Task: estimate the PBE result for In2GeSiO7 [Cm].
Answer: V/N 12.9 Å^3/atom

Q: What does SCAN give for substitutional P on the O site (site 4 of 4) in Sn$_{3}$GeO$_{8}$ [Pmmm] (1 out of 16)?
A: The total spin moment m$_{s}$ of the cell is 1 μB and the largest local magnetic moment (spin contribution) is 0.349 μB.